Calculated properties

With PBEsol, we obtain for the (110) surface of Ta2Ru3IrAl2 [P4mm] (8.7 Å film) a work function of 4.74 eV. With PBEsol, we obtain for the (11-20) face of Rh<sub>3</sub>Mn<sub>2</sub>Ge [P-3m1] (8.5 Å slab) a mean distance to the nearest neighbour of 2.526 Å, a distance between the film's outermost nuclei of 6.518 Å and a shortest distance between two atoms of 2.470 Å.